First-principles data

orthorhombic Ti4CuAu3 (Pmmn); r2SCAN meta-GGA; shear modulus μ: 51 GPa; Young's modulus E: 136 GPa